| Formula | Space group | Case | Functional | Mean atomic volume [Å³/atom] |
|---|---|---|---|---|
| MgPb2SnS4 | P2/m | +1.2% uniaxial strain along [100] | LDA | 23 |